First-principles data

vdW-DF2 predicts that a Ge substitutional on Sn in hexagonal intermetallic Ti5Sn3 (P63/mcm) (substituted fraction x = 1/12) has a D(E) averaged from about 0.4 eV below to about 0.4 eV above EF of 0.954 states/eV per atom.
mTASK predicts that a neutral Ca antisite on the Al site (12-fold site) in orthorhombic intermetallic CaMn4Al8 (Immm) (calculated in a cell of 26 atoms) has a D(E) averaged from about 0.4 eV below to about 0.4 eV above EF of 0.448 states/eV per atom, a spin polarization near EF of -43.84 %, a net spin magnetisation per cell of 24.57 Bohr magnetons and a maximum spin magnetic moment on a single atom of 3.351 Bohr magnetons.
GGA-PBEsol gives a Pb substitutional on Al in tetragonal nickel aluminum oxide NiAl2O4 (I41/amd) (substituted fraction x = 1/8) a D(E) averaged from about 0.4 eV below to about 0.4 eV above EF of 0.381 states/eV per atom, a spin polarization near EF of -93.59 %, a net spin magnetisation per cell of 7.017 Bohr magnetons and a maximum spin magnetic moment on a single atom of 1.456 Bohr magnetons.
HSE06 gives rhombohedral intermetallic Mn3Fe4 (R3) a D(E) averaged from about 0.4 eV below to about 0.4 eV above EF of 0.467 states/eV per atom, a spin polarization near EF of -65.22 % and a maximum spin magnetic moment on a single atom of 3.591 Bohr magnetons.
LDA gives tetragonal intermetallic Ca2Zn4InGa3 (P-4m2) a D(E) averaged from about 0.4 eV below to about 0.4 eV above EF of 0.336 states/eV per atom.
GGA-PBEsol predicts that monoclinic intermetallic Sr3Mg2In9 (C2/m) has a D(E) averaged from about 0.4 eV below to about 0.4 eV above EF of 0.396 states/eV per atom.
r²SCAN gives a Ti substitutional on Zr (15-fold site) in orthorhombic magnesium zirconium nitride MgZr3N (Cmcm) (substituted fraction x = 1/18) a D(E) averaged from about 0.4 eV below to about 0.4 eV above EF of 0.613 states/eV per atom.
GGA-PBEsol predicts that monoclinic intermetallic TaTi3Mo5 (Cm) has a D(E) averaged from about 0.4 eV below to about 0.4 eV above EF of 1.077 states/eV per atom and a ΔH_mix relative to Ti4Mo5 (Fmmm) and Ta4Mo5 (Fmmm) of 2.002 meV/atom.
r2SCAN+D3(BJ)-ATM predicts that a neutral Cu vacancy in Nb2CuC MAX phase (calculated in a cell of 32 atoms) has a D(E) averaged from about 0.4 eV below to about 0.4 eV above EF of 0.611 states/eV per atom.
PBEsol+SOC predicts that a Ga substitutional on Sn in cubic intermetallic MnCo2Sn (Fm-3m) (12.5% Ga-doped) has a D(E) averaged from about 0.4 eV below to about 0.4 eV above EF of 0.483 states/eV per atom, a net spin magnetisation per cell of 39.19 Bohr magnetons, a maximum spin magnetic moment on a single atom of 3.174 Bohr magnetons and a maximum on-site orbital magnetic moment (absolute value) of 0.032 Bohr magnetons.
r²SCAN gives an In substitutional on Sn in Heusler ZrRu2Sn (substituted fraction x = 1/8) a D(E) averaged from about 0.4 eV below to about 0.4 eV above EF of 0.241 states/eV per atom.
LDA gives a Pt substitutional on Ag in tetragonal strontium silver copper silicide SrAgCuSi2 (I-4m2) (substituted fraction x = 1/5) a D(E) averaged from about 0.4 eV below to about 0.4 eV above EF of 0.349 states/eV per atom.
HISS predicts that orthorhombic intermetallic Mg4La2PtPd (Amm2) has a D(E) averaged from about 0.4 eV below to about 0.4 eV above EF of 0.450 states/eV per atom.
r2SCAN+SOC predicts that a neutral Rh vacancy (site 2 of 5) in WRh5 (Amm2) (36-atom cell) has a D(E) averaged from about 0.4 eV below to about 0.4 eV above EF of 1.015 states/eV per atom.
GGA-PBEsol predicts that a neutral Co vacancy (next to 10 Co and 2 Cu) in Co8Cu (I4/mmm) (27-atom cell) has a D(E) averaged from about 0.4 eV below to about 0.4 eV above EF of 1.090 states/eV per atom, a spin polarization near EF of -60.10 %, a net spin magnetisation per cell of 36.68 Bohr magnetons and a maximum spin magnetic moment on a single atom of 1.727 Bohr magnetons.
mTASK gives neutral interstitial Zr in hexagonal intermetallic Zr3Ti2Pt3 (P63/mcm) (calculated in a cell of 32 atoms) a D(E) averaged from about 0.4 eV below to about 0.4 eV above EF of 0.791 states/eV per atom.
LDA predicts that a neutral Co antisite on the Ru site in cubic intermetallic MnRuCoSn (F-43m) (calculated in a cell of 32 atoms) has a D(E) averaged from about 0.4 eV below to about 0.4 eV above EF of 0.738 states/eV per atom, a spin polarization near EF of 61.42 %, a net spin magnetisation per cell of 33.49 Bohr magnetons and a maximum spin magnetic moment on a single atom of 3.087 Bohr magnetons.
r²SCAN gives a Zr substitutional on Ti in cubic intermetallic TiTaWAl (F-43m) (substituted fraction x = 1/8) a D(E) averaged from about 0.4 eV below to about 0.4 eV above EF of 0.548 states/eV per atom.
r2SCAN-L predicts that orthorhombic niobium tungsten molybdenum telluride NbW2MoTe8 (Pmm2) (remark: doubtful: the average over energy may be far from the value at the Fermi level itself, and can even change the other way) has a D(E) averaged from about 0.4 eV below to about 0.4 eV above EF of 0.344 states/eV per atom.
GGA-PBEsol gives a neutral Pt-on-Ru antisite in RuRh2Pt (I-4m2) (32-atom cell) a D(E) averaged from about 0.4 eV below to about 0.4 eV above EF of 1.235 states/eV per atom.
r²SCAN gives a Hf substitutional on Ti (site 1 of 3) in monoclinic lithium titanium oxide Li3Ti4O8 (C2/m) (25% Hf-doped) a D(E) averaged from about 0.4 eV below to about 0.4 eV above EF of 0.263 states/eV per atom.
GGA-PBEsol gives orthorhombic intermetallic MgZrSc5Sn (Amm2) a D(E) averaged from about 0.4 eV below to about 0.4 eV above EF of 1.358 states/eV per atom, an arithmetic mean of the Voigt and Reuss shear moduli of 37.97 GPa, a VRH Young's modulus of 95.85 GPa, a Γ-point frequency of the computational cell's topmost phonon branch of 251.1 cm-1, a ΔH_mix relative to MgZr6Sn (P-6m2) and MgSc6Sn (P-6m2) of 13.88 meV/atom and a Poisson's ratio νH in the Hill approximation of 0.262.
HISS gives rhombohedral intermetallic Zn3Al5 (R-3m) a D(E) averaged from about 0.4 eV below to about 0.4 eV above EF of 0.266 states/eV per atom.
HISS gives a neutral Ti antisite on the Sn site in hexagonal Ti4SnC2Se (P-6m2) (calculated in a cell of 32 atoms) a D(E) averaged from about 0.4 eV below to about 0.4 eV above EF of 0.354 states/eV per atom.